DFT results

DFT (r2SCAN) predicts that monoclinic V$_{2}$O$_{3}$ (vanadium trioxide) (space group C2/c) has a Weiss constant θ of -92 K and a min. magnon speed of 17 km/s. As measured, V2O3 (phase not stated) has a Curie-Weiss temperature of -600 K (metallic phase above 168 K, magnetic susceptibility).